DFT results

Formula & Space group & Case & Theory & Remark & Result \\
\hline
Y₆RuGa₂ & P6̄2m & - & r2SCAN & - & ΔHf -0.47 eV per atom \\
SrTiF6 & Fm-3m & - & optB88-vdW & doubtful & me* 4.60 m₀ \\
BaCuZnAl & R3m & neutral Zn_Cu center, calculated in a cell of 32 atoms & r2SCAN & - & average DOS within approximately ±0.4 eV of the Fermi level 0.530 states/eV per atom \\
RuAl2 & Fddd & (001) surface, 6.6 Å film & optB86b-vdW & doubtful: it includes the strain energy of another functional's geometry & specific surface energy 2.15 J/m² \\
tetragonal WO₃ & P4/ncc & Ni_W center, doped with 12.5% nickel & r2SCAN+rVV10 & doubtful: the cells may differ in a second way, such as a distortion that only some of them made, so their differences needn't come from the stated change & highest spin moment of any atom 0.879 μ_B \\
ordered In₀.₇₅Ga₀.₂₅P₀.₂₅Sb₀.₇₅ & P1 & Sn_P center, 1 out of 4 & LDA & doubtful: it includes the strain energy of another functional's geometry & ΔE_sub 0.87 eV \\
V6GeSb & Pm-3 & neutral Sb-on-Ge antisite, 32-atom cell, from the pure elements & HSE06 & doubtful: it includes the strain energy of another functional's geometry & defect formation enthalpy ΔHf 0.01 eV \\
ordered Cd₀.₇₅Hg₀.₂₅Se & Pmn2₁ & (1 1 0) surface, d_slab = 11.3 Å & HSE06 & - & specific surface energy 0.23 J/m² \\
BaSr₅ZrO₈ & Immm & - & SevenNet-l3i5 (machine-learned potential) & - & ΔHf -2.84 eV per atom \\
TaW₈ & I4/mmm & neutral Va_W center (next to 2 Ta and 6 W), Ta-rich limit, 27-atom supercell & PET-MAD-S 1.6 (machine-learned potential) & - & defect formation enthalpy ΔHf 2.99 eV \\
Hg₂SiTe₄ & I4̄2m & (1 0 1) surface, d_slab = 5.6 Å & HISS & doubtful: it includes the strain energy of another functional's geometry & specific surface energy 0.11 J/m² \\
Al₆PAs₅ & P4̄m2 & neutral Va_Al center (site 3 of 3), 48-atom supercell, elemental reference states & revTPSS & doubtful: it includes the strain energy of another functional's geometry & defect formation enthalpy ΔHf 3.38 eV \\